perturbation theory (r2SCAN) predicts that HgZn2Se3 (Imm2) (temperature: 300, bands: hse06, carriers: holes, doping: 19) has an electronic contribution to the dielectric constant as entered in AMSET of 7.9.

perturbation theory (r2SCAN) predicts that InSiS3 (P-31m) has an electronic contribution to the dielectric constant as entered in AMSET of 5.9.

perturbation theory (r2SCAN) gives Sr2SbBr (R-3m) (temperature: 900, bands: hse06, carriers: holes, doping: 19) an electronic contribution to the dielectric constant as entered in AMSET of 5.7.

perturbation theory (r2SCAN) predicts that rhombohedral LaWN3 has an electronic contribution to the dielectric constant as entered in AMSET of 11.5.

perturbation theory (r2SCAN) predicts that Ag2Al2Te3Se (C2) has an electronic contribution to the dielectric constant as entered in AMSET of 7.3.

perturbation theory (r2SCAN) gives defect chalcopyrite ZnIn2Se4 an electronic contribution to the dielectric constant as entered in AMSET of 6.8.

perturbation theory (r2SCAN) predicts that Nb2Pd3Se8 (Pbam) has an electronic contribution to the dielectric constant as entered in AMSET of 14.6.

perturbation theory (r2SCAN) predicts that tetradymite-type Bi2Te2Se (R-3m) has an electronic contribution to the dielectric constant as entered in AMSET of 19.0.

perturbation theory (r2SCAN) predicts that In2SbP (I-42d) has an electronic contribution to the dielectric constant as entered in AMSET of 12.4.

perturbation theory (r2SCAN) gives HgAlSbTe (R3m) an electronic contribution to the dielectric constant as entered in AMSET of 11.6.

perturbation theory (r2SCAN) gives Zn2SiS4 (I-42m) an electronic contribution to the dielectric constant as entered in AMSET of 5.1.

perturbation theory (r2SCAN) gives CaRh2O4 (Pnma) an electronic contribution to the dielectric constant as entered in AMSET of 7.9.

perturbation theory (r2SCAN) predicts that Zn2SiSe4 (I-4) (temperature: 600, bands: hse06, carriers: holes, doping: 19) has an electronic contribution to the dielectric constant as entered in AMSET of 6.6.

perturbation theory (r2SCAN) gives ZnBeTe2 (I-42d) (temperature: 900, bands: hse06, carriers: electrons, doping: 19) an electronic contribution to the dielectric constant as entered in AMSET of 7.4.

perturbation theory (r2SCAN) predicts that Bi2Mg4O9 (P-3c1) has an electronic contribution to the dielectric constant as entered in AMSET of 4.4.

perturbation theory (r2SCAN) gives LiHgI3 (Cmc21) an electronic contribution to the dielectric constant as entered in AMSET of 4.7.

perturbation theory (r2SCAN) gives wolframite InTaO4 (P2/c) an electronic contribution to the dielectric constant as entered in AMSET of 4.5.

perturbation theory (r2SCAN) predicts that KCuS (Pnma) has an electronic contribution to the dielectric constant as entered in AMSET of 3.7.

perturbation theory (r2SCAN) predicts that KInBr4 (Pnna) has an electronic contribution to the dielectric constant as entered in AMSET of 3.0.

perturbation theory (r2SCAN) predicts that Ag2GaAlS4 (I-4) has an electronic contribution to the dielectric constant as entered in AMSET of 5.7.

perturbation theory (r2SCAN) gives AgMg2AlS4 (I-42m) an electronic contribution to the dielectric constant as entered in AMSET of 4.4.

perturbation theory (r2SCAN) gives chalcopyrite AgAlSe2 (I-42d) an electronic contribution to the dielectric constant as entered in AMSET of 6.1.

perturbation theory (r2SCAN) gives BaCdSe2 (Pnma) an electronic contribution to the dielectric constant as entered in AMSET of 6.2.

perturbation theory (r2SCAN) gives BaBi2O4 (C2/m) an electronic contribution to the dielectric constant as entered in AMSET of 4.0.

perturbation theory (r2SCAN) predicts that MgSb4Te7 (P-3m1) has an electronic contribution to the dielectric constant as entered in AMSET of 27.2.

perturbation theory (r2SCAN) gives TlYP2Se6 (P21) an electronic contribution to the dielectric constant as entered in AMSET of 7.5.

perturbation theory (r2SCAN) predicts that AlAs has an electronic contribution to the dielectric constant as entered in AMSET of 8.2.

perturbation theory (r2SCAN) gives Li2MgGeO4 (Pmn21) an electronic contribution to the dielectric constant as entered in AMSET of 2.8.

perturbation theory (r2SCAN+U) predicts that K2WO4 (C2/m) has an electronic contribution to the dielectric constant as entered in AMSET of 2.5.

perturbation theory (r2SCAN) predicts that defect chalcopyrite HgIn2Te4 has an electronic contribution to the dielectric constant as entered in AMSET of 9.7.

perturbation theory (r2SCAN) gives Ga4SnSb2Se (I-42m) an electronic contribution to the dielectric constant as entered in AMSET of 15.5.

perturbation theory (r2SCAN) predicts that Ba2YInSe5 (Cmc21) has an electronic contribution to the dielectric constant as entered in AMSET of 6.0.